Computed values

compound & space group & case & functional & result \\
\hline
B2AsP & P-4m2 & O on As's site, in the growth that favours it most & r²SCAN with HSE06 band edges & E_f(q = +1, E_F = E_VBM) 3.96 eV; E_f(q = 0, E_F = E_VBM) 4.31 eV; E_f(q = -1, E_F = E_VBM) 5.67 eV \\
Sc3In3ZrSe8 & R-3m & - & r²SCAN+rVV10 with HSE06 band edges & Fermi-level limit for hole doping measured upward from the top of the valence band -0.30 eV; n-type doping limit (E_CBM − E_F) 0.42 eV \\
Bi3Ba2 & Immm & diffusion of interstitial Bi, path: the easiest & r²SCAN+rVV10 on a learned potential's paths & migration barrier 0.05 eV \\
Ga2InSb3 & Cc & point defect Mg(In) & r²SCAN+rVV10 with HSE06 band edges & charge-state transition level (0/−) referenced to the VBM 0.01 eV; charge-state transition level (0/−) under the CBM 0.63 eV \\